Calculations on LaIn3S6 (lanthanum indium sulfide) in #11 with strained cells' levels (r2SCAN, without spin-orbit coupling) yield a deformation potential Ξ of the conduction band of 5.1 eV.
With strained cells' levels (r2SCAN, without spin-orbit coupling), we obtain for Ga1 O6 Sb1 Zn2 in #146 (temperature: 300, bands: hse06, carriers: electrons, doping: 19) a deformation potential Ξ of the conduction band of 9.0 eV.
With strained cells' levels (r2SCAN, without spin-orbit coupling), we obtain for S1 Te4 in #5 (temperature: 300, bands: hse06, carriers: electrons, doping: 19) a deformation potential Ξ of the conduction band of 1.4 eV.
With strained cells' levels (r2SCAN, without spin-orbit coupling), we obtain for As1 Mg2 Sb1 Zn1 in #156 (temperature: 300, bands: hse06, carriers: electrons, doping: 19) a deformation potential Ξ of the conduction band of 1.9 eV.
With strained cells' levels (r2SCAN, without spin-orbit coupling), we obtain for lanthanum phosphide (LaP) in #194 a deformation potential Ξ of the conduction band of 4.9 eV.
Calculations on MgIn2SnO6 (magnesium indium tin oxide) in #73 (temperature: 300, bands: hse06, carriers: electrons, doping: 19) with strained cells' levels (r2SCAN, without spin-orbit coupling) yield a deformation potential Ξ of the conduction band of 5.3 eV.
Calculations on GeO in P212121 with strained cells' levels (r2SCAN, without spin-orbit coupling) yield a deformation potential Ξ of the conduction band of 3.6 eV.
Calculations on Ag1 Au1 Si1 Te4 Zn1 in #82 (temperature: 300, bands: hse06, carriers: electrons, doping: 19) with strained cells' levels (r2SCAN, without spin-orbit coupling) yield a deformation potential Ξ of the conduction band of 7.2 eV.